| crystal | space group | system | method | remark | result |
|---|---|---|---|---|---|
| clean TiN(100) | - | Cl atom (bonded to Ti of the surface) of reacted SiHCl3 (split into Cl2HSi (on Ti) and Cl (on Ti)), adsorbate coverage of 0.86 per nm² | PBEsol ΔSCF on r²SCAN+rVV10 geometries | its lab check passed, but had no case like this; other products may be lower | Fermi-referenced Cl 2p3/2 XPS binding energy calibrated to a single measured peak 197.99 eV |
| electron-impact dissociative attachment of BHI gas forming BI and H⁻ | - | - | B2GP-PLYP-D3(BJ)//ωB97X-D3(BJ) | not checked against measurements | thermochemical onset at 0 K 2.47 eV |
| amorphous InGaZnO4 surface at a coverage of 6.9 OH per nm² | - | O atom (in AlClHO; bonded to H and Al, and to Zn of the surface) of the adsorbed product of the step O-AlCl2* + H2O → O-AlCl(OH)* + HCl (earlier: AlCl3 monomer binds at O-H and loses Cl as HCl), adsorbate coverage of 0.86 per nm² | r²SCAN+rVV10 | one small patch, and a learned potential made the glass; the surface is metastable, as it has a lower form; the product may have lower forms | d(O–H) 0.96 angstrom; d(O–Al) 1.79 angstrom; bond length between adsorbate O and surface Zn 2.16 angstrom; height along the surface normal, measured from the adsorbate-free slab's topmost heavy atom -0.4 angstrom |
| polar α-In2Se3-type monolayer In2S3 covered with a monolayer of MoSe2 | - | 2×2 overlayer on a (√3×√3)R30° polar substrate strained to fit, octahedral side up, substrate P↓ (away from MoSe2) | HSE06 on r²SCAN+rVV10 geometries | not checked against measurements | valence band maximum relative to the vacuum above (at K in the supercell's folded zone) -5.732 eV; fraction of the VBM state localized on layer 1 from the bottom 0.00 %; fraction of the VBM state localized on layer 2 from the bottom 100 %; conduction band minimum at the supercell Γ point relative to the vacuum level above -5.392 eV; share of the CBM partial charge density in layer 1 from the bottom 92 %; share of the CBM partial charge density in layer 2 from the bottom 8 % |
| wurtzite aluminum nitride | - | Be at the Al position (Be_Al), most favourable atomic arrangement for each defect charge | HSE06 | not checked against measurements | Ω_rel for q = -1 with EF at the valence-band maximum -4.0 Å^3; relaxation volume for q = -1, EF at the CBM -11.0 Å^3; strain derivative of the defect formation energy, dE_f/dε, for biaxial tension in the (001) plane, q = -1, EF at the VBM -26 meV/%; strain coefficient of the formation energy for uniaxial stress along [100], tension positive, charge state q = -1, EF = VBM -9 meV/% |
| hcp Ru(10-10) roughened by 0.25 monolayer of its own atoms on random lattice sites | - | mean of 2 samples, cut with its top layer 0.78 Å above the next, 92 Å² surface cell | r²SCAN | not checked against measurements | k∥-conserving fraction of electron reflection 0.38; interband share of electron reflection 0.60 |
| bare (0001)-oriented α-Al2O3 substrate | - | ordered monolayer of the thiol C2H6S (R-SH → RS* + H*, R = ethyl, H* on a surface anion), areal density 5.11 nm⁻², 1-molecule supercell | rev-vdW-DF2 | - | mean number of adsorbate–substrate bonds 1 per molecule; S–Al adsorption bond length (S of the molecule, Al of the surface) 2.22 angstrom |
| gas-phase TaBr5 + CH3 → TaBr4 + CH3Br abstraction transition state | - | doublet pathway | ωB97X-D3(BJ) | - | absolute frequency of the imaginary mode 453 cm^-1; length of the additional Ta-C bond between the two reactants 4.18 angstrom; MBO(Ta–C) for the additional bond between reactants 1 and 2 0.14; overall charge on the first reactant's atoms by Hirshfeld (stockholder) partitioning -0.06 e; net unpaired spin population on the atoms from the first reactant 0.36 |
| gaseous NHBr | - | name: bromohydridonitrogen | ωB97M-V//ωB97X-D3(BJ) | - | change in anion energy upon optimization from the neutral structure to loosely bound fragments -0.29 eV |
| the gas-phase ion-pair formation e⁻ + GaH(OH)2 → GaH(OH)⁺ + OH⁻ + e⁻ | - | - | CCSD(T)//ωB97X-D3(BJ) | not checked against measurements | thermochemical onset at 0 K 10.06 eV |
| gas-phase ion-pair formation e⁻ + C2HF3 → CHF=CF⁺ + F⁻ + e⁻ | - | parent molecule: trifluoroethylene | B2GP-PLYP-D3(BJ)//ωB97X-D3(BJ) | not checked against measurements; a ground state's spin is unsure | thermochemical onset at 0 K 11.84 eV |
| silicon (Si) | Fd-3m | cleavage along the (311) plane, interlayer spacing 0.41 Å at the cleavage plane | r²SCAN | - | cohesive stress at a rigid separation of 1.4 Å 20.2 GPa; cohesive stress at a rigid separation of 1.9 Å 7.35 GPa; cohesive stress at a rigid separation of 2.6 Å 4.39 GPa; cohesive stress at a rigid separation of 3.6 Å 0.63 GPa |
| germanium (Ge) | Fd-3m | substitutional Ga on the Ge site at the 90° Shockley partial dislocation, Burgers vector 1/6⟨112⟩, line along ⟨110⟩, glide plane (111), core structure: glide set, with the double-period reconstruction, one defect per 16.1 Å of line | HSE06 on r²SCAN geometries | the same calculation in r2SCAN missed its lab check in Si; an electronic state is unsure | dislocation binding energy of the defect with charge -1, positive if attractive 0.28 eV |
| hydrogenated amorphous silicon carbonitride (SiCN:H) with 39% H (modelled as Si36N22C28H54) | - | reaction Si-H + HCl → Si-Cl + H2 of one molecule with one Si-H bond, at one 1.49 Å bond picked for a low transition state, with the attacked Si bonded to 1 H, 1 N and 2 C, and the leaving H to 1 Si | r²SCAN+rVV10 | this method missed its lab check on reaction energies; the glass is a bond-switching model | reaction energy (relative to the gas-phase molecule and pristine glass, by-product in the gas phase, negative if exothermic) -1.16 eV |
| gaseous Te(OMe)⁻ | - | singlet, anion of: methoxotellurium | ωB97X-D3(BJ) | - | distance between the tellurium and oxygen atoms 2.042 angstrom |
| a-SiO2 with a surface OH coverage of 4.1 per nm² | - | reaction [C5H13O2Si]* + Ru(tmm)(CO)3 → [C5H13O2Si]Ru(tmm)(CO)2* + CO (Ru(tmm)(CO)3 = tricarbonyl(trimethylenemethane)ruthenium) at a full inhibitor layer of trimethoxy(propyl)silane (bound by Si(nPr)(OMe)3 + H* → SiC5H13O2* + CH4O; 2.8 per nm²), A = 1.45 nm², P = 10 Pa | transition-state theory on HSE06-D3(BJ)//r²SCAN+rVV10 | not checked against measurements; an unconfirmed saddle; one patch of a glass that a learned potential made; the slab has a lower form; with estimated vibrations | Arrhenius activation energy of the reaction from the adsorbed state at 250 °C 1.75 eV; common logarithm of the forward reaction rate coefficient (per second, from the adsorbed state) at 250 °C -5.0; log10 kr (reverse reaction, kr in s⁻¹) at 250 °C 9.2; base-10 logarithm of the reactive sticking coefficient, 250 °C -19.2 |
| nitrogen-on-oxygen substitutional defect in Ga2O3 (amorphous) | - | O site with original O–Ga bond lengths of 1.86, 1.94, 2.05 and 2.08 Å, EF at the CBM, referenced to ½N2 and ½O2 | DD-PBE0 | a learned potential made the glass; not checked against measurements, and a related check on crystals missed; one site in one model | formation energy at charge +1 6.44 eV; formation energy at charge -1 2.58 eV |
| one tin atom incorporated on the tantalum sublattice of Al3Ta at 1.3 Å below the aluminum-terminated (110) face | - | Sn shifts off the site during geometry optimization | rev-vdW-DF2 | this method missed its lab check on pure metals | impurity formation energy E_form for Sn in place of Ta, relative to the elemental solids α-Sn and Ta 1.55 eV; segregation energy relative to the equivalent site 4.0 Å below the surface (negative if this site is favored) -1.10 eV |
| the aqueous equilibrium [Cu(H2O)4]⁺ + CO3²⁻ ⇌ [Cu(CO3)(H2O)]⁻ + 3 H2O | - | ligand, in any protonation state: carbonate | ωB97M-V/SMD//B3LYP-D4 with 12 explicit outer waters | this method missed its lab check; the method's mean absolute error on like measurements is 1.8 log units | log stability constant (log₁₀ K) at 25 °C 5.2; standard molar Gibbs energy of reaction at 25 °C -29.5 kJ mol⁻¹ |
| the product complex of the gas-phase ligand exchange CuCl + SiH2I2 → CuI + SiH2ClI | - | singlet | ωB97X-D3(BJ) | - | distance between the Cu and Cl atoms whose bond is broken in the reaction 3.48 angstrom; Mayer bond order (MBO) of the Cu–Cl bond cleaved during the reaction 0.00; distance between the Si and I atoms whose bond is broken in the reaction 4.62 angstrom; Mayer bond order (MBO) of the Si–I bond cleaved during the reaction 0.00; distance between the Cu and I atoms that become bonded in the reaction 2.38 angstrom; Mayer bond index of the Cu-I bond that the reaction creates 1.04 |
| a-MoO3 surface (4.1 OH nm⁻²) representing the native oxide of molybdenum | - | reaction SiMe2(NMe2)2 → SiC6H18N2(H)* (in which the surface's O-H bond parts, with what it took from the surface in brackets; SiMe2(NMe2)2 = bis(dimethylamino)dimethylsilane), 1.46 nm² periodic slab model | r²SCAN+rVV10 | not checked against measurements; one patch of a glass that a learned potential made | adsorbed-product state energy with respect to the isolated reactants -1.71 eV |
| the gas-phase dissociation InHMe⁺ → InH + CH3⁺ | - | - | ωB97M-V//ωB97X-D3(BJ) | not checked against measurements | 0 K dissociation energy 4.67 eV |
| O⁻ + S(OH)⁺ ion-pair channel of gas-phase SO(OH) under electron impact | - | - | ωB97M-V//ωB97X-D3(BJ) | not checked against measurements | thermochemical onset at 0 K 12.91 eV |
| Nb-doped 2H-WS2 (P63/mmc, 12.5% of W sites substituted, 2.3×10²¹ cm⁻³) | - | bulk layered crystal, periodic array of neutral dopants, at the undoped r2SCAN+rVV10 lattice, site symmetry -6m2 | r²SCAN+rVV10 | not checked against measurements | mean nearest-neighbour distance of niobium 2.434 angstrom; off-centre displacement of niobium 0.00 angstrom; average bond length of the replaced host atom before doping 2.409 angstrom |
| Ta_6 cluster on 1L-WS2 | - | most favorable adsorption geometry found, cluster unreacted with the surface | r²SCAN+rVV10 | this method missed its lab check; rests on an intact structure that is metastable against reacting with the surface; the program warned about an electronic state | energy gain per atom on clustering of isolated adatoms (positive if clustering is favorable) 3.23 eV; detachment energy of one atom to an isolated adatom 4.82 eV; per-atom energy with the bulk metal as zero 2.73 eV; energy released per atom on forming the adsorbed cluster from free gas-phase atoms (positive if exothermic) 5.58 eV; splitting energy into 3-atom + 3-atom adsorbed clusters 5.21 eV |
| amorphous SiBCN containing 8 atomic percent hydrogen (modeled as Si28B24N54C8H10) | - | reaction B-N + HF → B-F + H-N of one molecule with one B-N bond, representative scissile bond of 1.43 Å, attacked B center 3-fold coordinated by N, departing N 3-fold by B, angled 111° and 123° from that bond | r²SCAN+rVV10 | barely checked against measurements; the glass is a bond-switching model; this glass's gap and easiest reactions may be those of defects; probably about 0.2 eV too low, to judge by coupled cluster on molecules; the attacked bond doesn't fully break | TS energy (relative to the isolated molecule and bare glass) 0.61 eV; activation energy relative to the molecule's lowest-energy state next to the bond 1.49 eV |
| a-In2O3 | - | O atom (bonded to 4 In; 2.48 Å from the defect) at an O vacancy (charge +2; the missing O was bonded to 4 In; nearest metals In at 2.0 Å, In at 2.4 Å, In at 2.5 Å, In at 2.7 Å and In at 3.2 Å) | r²SCAN | not checked against measurements; a learned potential made the glass; includes a lasting rearrangement of the glass; without the cell's charged background, about 0.2 eV higher per unit of positive charge; with the core hole its sign may differ | initial-state ΔBE(O 1s) vs. the O mean in the defect-free film 0.44 eV; O 1s binding energy shift in the initial-state approximation, relative to the same atom without the defect 0.73 eV |
| single adatom of W on a one-layer-thick WSe2 sheet | - | unreacted adsorbed state | PBEsol | the same calculation in r2SCAN+rVV10 missed its lab check; rests on an intact structure that is metastable against reacting with the surface | adsorption energy relative to the isolated gas-phase atom (positive = exothermic) 1.54 eV |
| amorphous In-Ga-Zn oxide (In:Ga:Zn = 2:2:1) | - | O atom (bonded to 2 In, 1 Ga and 1 Zn; 3.89 Å from the defect) at interstitial H (charge -1; as H on metal; nearest metals Zn at 1.6 Å, In at 1.9 Å, In at 3.0 Å, Zn at 3.3 Å and Zn at 3.3 Å) | HSE06 on r²SCAN geometries | such values missed their lab check; a learned potential made the glass; usually not the lowest form at this charge; includes a lasting rearrangement of the glass | ¹⁷O quadrupole coupling C_Q (eQV_zz/h) 2.59 MHz |
| gallium-doped wurtzite Al0.67Sc0.33N (16.7% of cation sites) | - | (0001) film with εxx = εyy = -1% in the film plane, one Al24Sc16Ga8N48 SQS supercell, all dipoles reversed together via the layered hexagonal structure | HSE06 on r²SCAN+rVV10 geometries | - | calculated E_gap (at the transition state) 2.77 eV |
| substrate-free Hf0.5Zr0.5O2 film with a thickness of 8 cation layers, cut parallel to the (011) plane of the polar Pca21 crystal | - | polar axis c, Hf and Zr in alternate planes, in-plane lattice relaxed, with areas as cut, with 1 × (OH⁻ added on the positive face and H⁺ added on the negative face) per 37 Å² cell | r²SCAN+rVV10 | not checked against measurements | interplanar spacing of cation planes 1 and 2, indexed from the surface the polarization points toward 1.397 angstrom; interplanar spacing of cation planes 2 and 3, indexed from the surface the polarization points toward 1.986 angstrom; interplanar spacing of cation planes 3 and 4, indexed from the surface the polarization points toward 1.744 angstrom; interplanar spacing of cation planes 4 and 5, indexed from the surface the polarization points toward 1.846 angstrom; interplanar spacing of cation planes 5 and 6, indexed from the surface the polarization points toward 1.758 angstrom; interplanar spacing of cation planes 6 and 7, indexed from the surface the polarization points toward 1.882 angstrom |
| gaseous GeMe3(StBu)⁺ | - | doublet, cation of: (tert-butanethiolato)trimethylgermane | ωB97X-D3(BJ) | - | ZPVE 6.404 eV |